Compound; Symmetry; Case; Theory; Remark; Result; experimental value
MgGeP2; I-42d; -; GW (G0W0@r2SCAN); -; theoretical band gap 2.14 eV; MgGeP2 (sphalerite, F-43m): band gap 2.0 eV
ClLi₂O₆Sc; R3̄, no. 148; -; SCAN+rVV10; -; formation energy -1.38 eV/atom; -
Cs2Na2Mg4SbAs3; I4mm; -1.2% biaxial strain in the (001) plane; DFT-r2SCAN; without LO-TO splitting; highest zone-center phonon frequency 346 cm-1; -
Cu₄RhTa; F4̄3m, no. 216; -; TM; -; formation energy -0.14 eV/atom; -
Mg2Cd3Se3Te2; R3m; -; DFT-PBEsol; -; "hole mass (harmonic mean over directions) 0.240 m_e; shear modulus (Hill average) 14.17 GPa; Young's modulus (Hill average) 38.44 GPa; elastic constant C11 67.92 GPa; elastic constant C12 35.06 GPa"; -
Hf₂NbS₄Se₄Ta; C2/m, no. 12; -; HSE06+D3(BJ); -; volume 20.5 Å³/atom; -
NbIrCo; P63/mmc; +3.6% uniaxial strain along [11-20]; DFT (LDA); -; "density of states within about 0.2 eV of the Fermi level 0.795 states/eV per atom; energy relative to the unstrained cell 18.53 meV/atom; uniaxial stress, positive in tension 12.28 GPa"; -
Hf2ZrTi3N6; C2/m; +0.8% uniaxial strain along [100]; DFT-PBEsol; -; volume 10.5 Å³/atom; -
Al₂Na₂SSe₂Te; C2, no. 5; -; DFT-HSE06; -; theoretical band gap 3.57 eV; -
B₇NSb₆; R3, no. 146; -; DFT-r2SCAN; -; hole mass (harmonic mean over directions) 0.850 m_e; -
BaCa₂Mg; P4/mmm, no. 123; -; DFT-PBEsol; -; phonon-limited resistivity at 300 K 57.7 μΩ cm; -
AlCdInO₄; R3m, no. 160; -; MACE-MPA-0 (machine-learned potential); -; "elastic constant C44 30.20 GPa; Poisson's ratio (Hill average) 0.366; longitudinal speed of sound in a polycrystal 5.796 km/s; transverse speed of sound in a polycrystal 2.661 km/s; elastic Debye temperature 382.7 K"; -